compound, symmetry, case, functional, remark, result
tetragonal Al3 Ti1(211) surface, I4/mmm, "outer planes as cut: Ti/Al/Al/Al at depths of 0.0/0.4/0.8/1.3 Å, axes: 3.8 × 3.8 × 8.6 Å", optB88-vdW//rev-vdW-DF2, not checked against measurements, work function Φ 3.81 eV
pristine (100) surface of TiN, -, "bis(cyclopentadienyl)dihydridomolybdenum adsorbed on a full inhibitor layer of acetylacetone (enol) (bound by Hacac → C5H7O2* + ½ H2; 3.4 per nm²), less one molecule per cell,, 1.78 nm² periodic slab, gas held at 10 Pa", transition-state theory on r2SCAN+rVV10, not checked against measurements; with estimated vibrations, "log10 of the equilibrium fractional coverage by the intact molecule at 250 °C, ignoring reactions -8.8"
the reaction H2* → 2 H* on Mo(321) precovered with 13.5 H per nm², -, 1.11 nm² cell, harmonic transition-state theory on rev-vdW-DF2, this method missed its lab check on clean surfaces' barriers, "log10 of the forward rate constant in s⁻¹ at 200 °C 12.7; log10 of the forward rate constant in s⁻¹ at 300 °C 12.8; log10 of the forward rate constant in s⁻¹ at 400 °C 12.8; lg(k_rev/s⁻¹) at 300 °C, site-normalised, unit coverages 7.5; log10(reaction probability per collision from the gas) at 300 °C, site blocking by the layer ignored -0.7"
4H-SiC, P63mc, "As on Si's site next to interstitial O, 4H polytype, charge -1, on the Si site with 4 C at 1.88 to 1.89 Å, atom: O with 3 Si at 1.73 to 1.74 Å, part of the defect", PBEsol ΔSCF on r2SCAN geometries, such values missed their lab check, O 1s core-level shift with respect to O_C in the +2 charge state -4.66 eV
Ga1 N1, -, "Cd at the Ga position, defects of charge -1 at 1×10²⁰ cm⁻³, no scattering by free electrons or holes, mean over crystal directions", HSE06 (partly with r2SCAN force constants) + T-matrix and Boltzmann transport, the same calculation in r2SCAN missed its lab check on dopants that give free carriers; the defect's scattering is probably a little low, phonon thermal conductivity degradation (T = 300 K) 47 %; additional thermal resistivity at room temperature 3.8 m K/kW
InP(110) slab with 2.0 HBr per nm² adsorbed on its originally bare surface, -, "removal of one surface atom as PBr3(g), simulation cell with a 1.47 nm² cross-section parallel to the surface", HSE06//r2SCAN+rVV10, not checked against measurements; an upper bound, "removal energy at the easiest site found, with any ligands taken from the surface 5.45 eV"
the reaction SiH2Cl2* → SiH2Cl* + Cl* on Si-terminated NbSi2(10-12), -, -, rev-vdW-DF2, -, d(Cl–Si) at the transition state for the bond being cleaved 2.58 Å; magnitude of the TS imaginary frequency with the slab atoms held fixed 127 cm-1; transition-state net Bader charge of the adsorbate -0.94 e; zero-point energy correction to the forward activation energy -0.02 eV
amorphous InGaZnO4 with a low mass density of 5.53 g cm⁻³, -, metal with a share of the trapped electrons at an O vacancy (charge 0), r2SCAN ΔSCF, not checked against measurements; a learned potential made the glass; some sites may ionize in a larger cell; some sites include a lasting rearrangement of the glass, average Ga 2p chemical shift at 22 gallium sites from the mean gallium binding energy in the defect-free film -0.48 eV; lowest Ga 2p binding energy shift among 22 Ga sites with respect to the Ga average in the defect-free film -1.22 eV; XPS binding-energy shift of Ga 2p from the gallium average in the defect-free film (highest value among 22 sites where the probed atom is Ga) 0.27 eV; 1σ width of the Ga 2p core-level shift (CLS) distribution for the 22 sites where that species is Ga 0.32 eV; average In 3d chemical shift at 25 indium sites from the mean indium binding energy in the defect-free film -0.30 eV; lowest In 3d binding energy shift among 25 In sites with respect to the In average in the defect-free film -1.34 eV